{"compound": "Al₄PdPt₃Sr₂", "space_group": "No. 115", "system": "neutral antisite Al on the Pt sublattice (4-fold site), 30-atom simulation cell", "method": "r²SCAN", "average outward displacement of the defect's nearest neighbors [Å]": 0.105, "largest host-atom relaxation distance [Å]": 0.143}
{"compound": "Ba₃FeO₆Sb₂", "space_group": "No. 164", "system": "neutral vacant Sb site, 36-atom simulation cell", "method": "r²SCAN", "remark": "not the ground state", "average outward displacement of the defect's nearest neighbors [Å]": 0.277, "largest host-atom relaxation distance [Å]": 0.312}
{"compound": "As₂Ga₃P", "space_group": "No. 20", "system": "neutral antisite P on the As sublattice (site 2 of 2), 24-atom simulation cell", "method": "r²SCAN", "average outward displacement of the defect's nearest neighbors [Å]": -0.056, "largest host-atom relaxation distance [Å]": 0.059}
{"compound": "BiPdS", "space_group": "No. 198", "system": "neutral antisite Pd on the S sublattice, 24-atom simulation cell", "method": "r²SCAN", "average outward displacement of the defect's nearest neighbors [Å]": 0.014, "largest host-atom relaxation distance [Å]": 0.302}
{"compound": "ordered In₁.₅Al₀.₅O₃", "space_group": "No. 187", "system": "neutral vacant O site (next to 3 Al), 30-atom simulation cell", "method": "r²SCAN", "average outward displacement of the defect's nearest neighbors [Å]": 0.251, "largest host-atom relaxation distance [Å]": 0.251}
{"compound": "CsK2CoO2", "space_group": "I4/mmm", "system": "neutral O vacancy, 30-atom cell", "method": "r²SCAN", "average outward displacement of the defect's nearest neighbors [Å]": 0.144, "largest host-atom relaxation distance [Å]": 0.144}
{"compound": "Ag₃Co₂Cu₂", "space_group": "No. 8", "system": "neutral vacant Co site (next to 5 Ag, 2 Co and 5 Cu), 35-atom simulation cell", "method": "GGA-PBEsol", "average outward displacement of the defect's nearest neighbors [Å]": -0.003, "largest host-atom relaxation distance [Å]": 0.211}
{"compound": "CGe₅Si₅Sn", "space_group": "No. 25", "system": "neutral antisite Si on the Sn sublattice, 48-atom simulation cell", "method": "r²SCAN", "average outward displacement of the defect's nearest neighbors [Å]": -0.181, "largest host-atom relaxation distance [Å]": 0.187}
{"compound": "AuGa₂Pt", "space_group": "No. 164", "system": "neutral vacant Ga site, 36-atom simulation cell", "method": "r²SCAN", "average outward displacement of the defect's nearest neighbors [Å]": -0.001, "largest host-atom relaxation distance [Å]": 0.068}
{"compound": "CNbSnTi", "space_group": "No. 164", "system": "neutral vacant C site (next to 6 Nb), 32-atom simulation cell", "method": "r²SCAN", "average outward displacement of the defect's nearest neighbors [Å]": -0.021, "largest host-atom relaxation distance [Å]": 0.034}
{"compound": "RuSn₄Zn", "space_group": "No. 140", "system": "neutral vacant Zn site, 24-atom simulation cell", "method": "r²SCAN", "average outward displacement of the defect's nearest neighbors [Å]": -0.043, "largest host-atom relaxation distance [Å]": 0.140}
{"compound": "AuPd₅Sr₈", "space_group": "No. 82", "system": "neutral antisite Au on the Pd sublattice (site 2 of 2), 28-atom simulation cell", "method": "r²SCAN", "average outward displacement of the defect's nearest neighbors [Å]": 0.035, "largest host-atom relaxation distance [Å]": 0.059}